Computed values

crystal  space group  case  theory  remark  result
Ag5CuSn6  P-3m1  -1.5% equibiaxial strain in (0001), other strain components zero  DFT-LDA  -  average nearest-neighbor distance 2.695 Å; shortest bond length from Sn to its first coordination sphere 2.667 Å; maximum distance from Sn to its first-shell neighbors 2.804 Å
cadmium sulfide  F-43m  keeping the CdSe lattice  DFT (PBE)  -  average nearest-neighbor distance 2.686 Å; avg. NN distance at the S site (4 neighbors) 2.686 Å
tetragonal perovskite barium titanate  -  +3% equibiaxial strain in (100), other strain components zero  DFT (PBEsol)  -  average nearest-neighbor distance 2.090 Å; shortest bond length from Ti to its first coordination sphere 1.803 Å; maximum distance from Ti to its first-shell neighbors 2.379 Å
HfSn2  P6222  +2.4% equibiaxial strain in (0001), other strain components zero  r2SCAN meta-GGA  -  average nearest-neighbor distance 3.016 Å; shortest bond length from Sn to its first coordination sphere 3.016 Å; maximum distance from Sn to its first-shell neighbors 3.282 Å
CoCuNi2  P-6m2  keeping the CoAg2Cu lattice  DFT (PBE)  -  average nearest-neighbor distance 2.627 Å; avg. NN distance at the Ni site (12 neighbors) 2.758 Å
PbSc2Te4  -  sheet  DFT (PBEsol)  -  average nearest-neighbor distance 2.936 Å; thickness between the outermost atoms 10.68 Å; lattice parameter along the a axis 4.194 Å; avg. NN distance at the Sc site (6 neighbors) 2.930 Å
Al2PSb  R3m  -2.4% equibiaxial strain in (11-20), other strain components zero  DFT (PBEsol)  -  average nearest-neighbor distance 2.407 Å; shortest bond length from Al to its first coordination sphere 2.333 Å; maximum distance from Al to its first-shell neighbors 2.605 Å
zinc-blende GeC  F-43m  +3.6% uniaxial strain along [111], other dimensions held  DFT (PBE)  -  average nearest-neighbor distance 2.007 Å; shortest bond length from C to its first coordination sphere 2.007 Å; maximum distance from C to its first-shell neighbors 2.054 Å
zinc-blende GaN  F-43m  +2.25% uniaxial strain along [001], other dimensions held  DFT (PBE)  -  average nearest-neighbor distance 1.985 Å; shortest bond length from Ga to its first coordination sphere 1.985 Å; maximum distance from Ga to its first-shell neighbors 1.985 Å
Al2GaSb3  P3m1  +2.4% [0001] uniaxial strain, lateral dimensions fixed  DFT (PBE)  -  average nearest-neighbor distance 2.711 Å; shortest bond length from Ga to its first coordination sphere 2.711 Å; maximum distance from Ga to its first-shell neighbors 2.734 Å
AlAsGaN  P3m1  keeping the GaAlNP lattice  DFT (PBEsol)  -  average nearest-neighbor distance 2.022 Å; avg. NN distance at the As site (4 neighbors) 2.324 Å
tantalum disulfide  Pnnm  keeping the RuS2 lattice  DFT (PBEsol)  -  average nearest-neighbor distance 2.270 Å; avg. NN distance at the Ta site (6 neighbors) 2.316 Å
Hf3SiO8  Pmm2  on the lattice of Hf3TiO8  DFT-LDA  -  average nearest-neighbor distance 1.902 Å; avg. NN distance at the Si site (4 neighbors) 1.808 Å
cubic barium fluoride  -  -3% equibiaxial strain in (110), other strain components zero  DFT (PBE)  -  average nearest-neighbor distance 2.652 Å; shortest bond length from F to its first coordination sphere 2.652 Å; maximum distance from F to its first-shell neighbors 2.680 Å
Fe4MnNb  P-6m2  +3% equibiaxial strain in (0001), other strain components zero  DFT (PBE)  -  average nearest-neighbor distance 2.535 Å; shortest bond length from Mn to its first coordination sphere 2.813 Å; maximum distance from Mn to its first-shell neighbors 2.978 Å
AlFe3H  Pm-3m  -2.4% [110] uniaxial strain, lateral dimensions fixed  DFT (PBEsol)  -  average nearest-neighbor distance 1.943 Å; shortest bond length from Al to its first coordination sphere 2.508 Å; maximum distance from Al to its first-shell neighbors 2.570 Å
SnMoO5  P21/m  +1.6% biaxial strain in the (001) plane, other dimensions held  rev-vdW-DF2  -  average nearest-neighbor distance 1.890 Å; shortest bond length from Mo to its first coordination sphere 1.689 Å; maximum distance from Mo to its first-shell neighbors 2.052 Å
O4TiV  I-4m2  keeping the TiNbO4 lattice  DFT (PBE)  -  average nearest-neighbor distance 1.988 Å; avg. NN distance at the V site (6 neighbors) 1.994 Å
BCoPt  Ima2  keeping the CoNiB lattice  DFT (PBEsol)  -  average nearest-neighbor distance 2.055 Å; avg. NN distance at the Pt site (15 neighbors) 2.436 Å
AgCoZr2  Amm2  -1.5% equibiaxial strain in (010), other strain components zero  DFT (PBE)  -  average nearest-neighbor distance 2.629 Å; shortest bond length from Ag to its first coordination sphere 2.755 Å; maximum distance from Ag to its first-shell neighbors 3.325 Å
Ir2RhTa  P4/mmm  keeping the TaRhCo2 lattice  DFT (PBEsol)  -  average nearest-neighbor distance 2.598 Å; avg. NN distance at the Ir site (12 neighbors) 2.605 Å
MoO9W2  Cmmm  +3% [001] uniaxial strain, lateral dimensions fixed  DFT (PBE)  -  average nearest-neighbor distance 1.927 Å; shortest bond length from O to its first coordination sphere 1.908 Å; maximum distance from O to its first-shell neighbors 1.972 Å
Cl6Rb2W  Fm-3m  keeping the Cs2WCl6 lattice  DFT (PBEsol)  -  average nearest-neighbor distance 2.636 Å; avg. NN distance at the Rb site (12 neighbors) 3.580 Å
F4LaRb  R-3m  +1.6% equibiaxial strain in (0001), other strain components zero  DFT-LDA  -  average nearest-neighbor distance 2.414 Å; shortest bond length from Rb to its first coordination sphere 2.760 Å; maximum distance from Rb to its first-shell neighbors 3.072 Å
Ge4Si3Sn  R3m  -2.25% equibiaxial strain in (0001), other strain components zero  DFT (PBE)  -  average nearest-neighbor distance 2.422 Å; shortest bond length from Sn to its first coordination sphere 2.546 Å; maximum distance from Sn to its first-shell neighbors 2.650 Å
Au2Ag  P63/mmc  on the lattice of Au2Cu  DFT (PBEsol)  -  average nearest-neighbor distance 2.607 Å; avg. NN distance at the Ag site (11 neighbors) 2.768 Å
As2Cd2Sr  P-3m1  keeping the CaCd2As2 lattice  DFT (PBE)  -  average nearest-neighbor distance 2.799 Å; avg. NN distance at the Sr site (6 neighbors) 3.122 Å
KLuF4  R-3m  -  DFT (PBEsol)  doubtful  average nearest-neighbor distance 2.235 Å; lattice parameter along the a axis 3.865 Å
GaInN2  R-3m  keeping the InAlN2 lattice  DFT (PBE)  -  average nearest-neighbor distance 2.171 Å; avg. NN distance at the Ga site (6 neighbors) 2.135 Å
tantalum pentoxide  Pmm2  [001]–[100] shear strain: +0.75%  r2SCAN meta-GGA  -  average nearest-neighbor distance 1.935 Å; shortest bond length from O to its first coordination sphere 1.920 Å; maximum distance from O to its first-shell neighbors 2.144 Å
YGa3N4  Pm-3m  on the lattice of ScGa3N4  DFT (PBE)  -  average nearest-neighbor distance 2.179 Å; avg. NN distance at the Y site (6 neighbors) 2.179 Å
HfVNbS6  P3m1  on the lattice of HfZrNbS6  PBE+D3(BJ)  -  average nearest-neighbor distance 2.484 Å; avg. NN distance at the V site (6 neighbors) 2.422 Å